First-principles data

- orthorhombic HfScPdAu3 in #44: r²SCAN volumetric mass density 14.24 g/cm^3, mean nearest-neighbour distance 2.839 Å, lattice parameter along the a axis 4.965 Å, unit-cell parameter b 4.965 Å, unit-cell parameter c 17.43 Å, average distance between Sc and its 10 nearest neighbours 2.880 Å